Computed values

r²SCAN run on S_Mo at the (211) twin boundary in C11b MoSi2, on the Mo site under the strongest compression, 1 solute/0.85 nm² (remark: not checked against measurements; the solute relaxes over 1 Å off that site) finished: segregation energy from substitutional solution in the MoSi2 bulk (negative when the solute is bound) = -0.89 eV